Computed values

Formula & Symmetry & Case & Theory & Remark & γ_surf [J/m²] & measured \\
\hline
TiHfSi4 & Amm2, No. 38 & (010) face, film 7.2 angstroms in thickness & PBE & - & 1.90 & - \\
B1 magnesium oxide & - & (001) face, film 12.6 angstroms in thickness & vdW-DF-cx & - & 1.28 & surface energy 1.15 J/m² (single crystal, (001) face, 298 K, in air, cleavage) \\
Al5Cu4Fe & C2/m, No. 12 & (010) face, film 8.0 angstroms in thickness & PBEsol & - & 1.64 & - \\
B3As2Sb & P3m1 & (11-20) surface, 3.5 Å film & revTPSS & doubtful: it includes the strain energy of another functional's geometry & 0.94 & - \\
GaInAs2 & R3m, No. 160 & (11-20) face, film 6.3 angstroms in thickness & PBE & - & 0.49 & - \\
NbTiSi2 & Immm, No. 71 & (010) face, film 4.5 angstroms in thickness & PBEsol & - & 1.38 & - \\
titanium dioxide-II & Pbcn, No. 60 & (100) face, film 4.5 angstroms in thickness & MACE-MPA-0 (machine-learned potential) & - & 0.94 & TiO2 (rutile, P42/mnm): mean surface energy 2.2 J/m² (surface enthalpy) \\
ZnMgO2 & R-3m, No. 166 & (10-10) face, film 3.5 angstroms in thickness & PBE+D3(BJ) & doubtful: it includes the strain energy of another functional's geometry & 1.81 & - \\
Al4CuPt & I422, No. 97 & (100) face, film 12.2 angstroms in thickness & EAM (force field) & - & 1.25 & - \\
hcp yttrium & - & (10-10) face, film 9.3 angstroms in thickness & CHGNet 0.3.0 (machine-learned potential) & - & 0.65 & - \\
zincblende hafnium carbide & - & (110) face, film 14.3 angstroms in thickness & MACE-MPA-0+D3(BJ) (machine-learned potential) & - & 2.28 & HfC (phase not stated): mean surface energy 1.825 J/m² (1773 K, multiphase equilibrium) \\
NiCoSi4 & C2/m, No. 12 & (100) face, film 6.2 angstroms in thickness & r2SCAN & doubtful: it includes the strain energy of another functional's geometry & 1.43 & - \\
Mg2Ca & P63/mmc, No. 194 & (10-10) face, film 5.4 angstroms in thickness & MEAM (force field) & - & 0.67 & - \\
Mn2Sb & P4/nmm & (100) surface, 9.7 Å film & LDA & not the ground state; doubtful: it includes the strain energy of another functional's geometry & 1.80 & - \\
NiAs-type magnesium telluride & - & (10-10) face, film 7.2 angstroms in thickness & SevenNet-l3i5 (machine-learned potential) & - & 0.26 & - \\
niobium phosphide (NbP) & I41md, No. 109 & (110) face, film 5.9 angstroms in thickness & PET-OMAD-S (machine-learned potential) & - & 2.41 & - \\
α-cesium perrhenate & - & (001) face, film 7.3 angstroms in thickness & PBEsol & - & 0.12 & - \\
cubic scandium nitride & - & (001) face, film 15.8 angstroms in thickness & LAK & doubtful: it includes the strain energy of another functional's geometry & 1.28 & - \\
PdPtSi2 & Pmn21, No. 31 & (100) face, film 3.5 angstroms in thickness & PBEsol & - & 1.43 & - \\
TaSi2C2Sn & P3m1, No. 156 & (11-20) face, film 4.7 angstroms in thickness & PET-OMat-S (machine-learned potential) & - & 1.68 & - \\
NaMoO2 & R-3m & (11-20) surface, 5.6 Å film & PBEsol & - & 1.00 & - \\
ThCr2Si2-type Ru2BaAs2 & - & (101) face, film 3.9 angstroms in thickness & PBEsol & - & 1.39 & - \\
SbPbAsO6 & P312, No. 149 & (11-20) face, film 7.8 angstroms in thickness & PBEsol & doubtful: it includes the strain energy of another functional's geometry & 0.93 & - \\
FeB-type TiSi & Pnma & (010) surface, 3.6 Å film & r2SCAN & - & 2.04 & - \\